amorphous SiO2 on amorphous InGaZnO4, Ga atom (bonded to 4 O at 1.81 to 2.00 Å; 2.6 Å from the defect's centre; 4.6 Å into the amorphous InGaZnO4 from the interface) at a Ga vacancy with added 2 H (charge +1; 2.1 Å into the amorphous InGaZnO4 from the interface) in a stack | HSE06 (remark: one small model of the interface; includes a wider rearrangement of the stack; an unsure alignment; atoms move off their sites) | IAO atomic charge of gallium in the electronic ground state: 1.12 e
fully strained Al0.25Ga0.75N epilayer on GaN(0001), Ga atom (bonded to 4 N at 1.94 to 1.96 Å; 3.4 Å from the defect's centre; 1.6 Å into the GaN from the interface at the N face (000-1) of GaN) at interstitial H (charge +1; 2.8 Å into the GaN from the interface at the N face (000-1) of GaN) in a stack | HSE06 (remark: one small model of the interface; the alloy is an ordered stand-in) | IAO atomic charge of gallium in the electronic ground state: 0.86 e
SiO2 on (1-100) GaN, Ga atom (bonded to 3 N at 1.99 to 2.02 Å; 0.0 Å from the defect's centre; 0.6 Å into the GaN from the interface) at a Ga dangling bond (backed by three N) (charge 0; spin moment 1 μB; 0.6 Å into the GaN from the interface) in a stack | HSE06 (remark: one small model of the interface) | IAO atomic charge of gallium in the electronic ground state: 0.60 e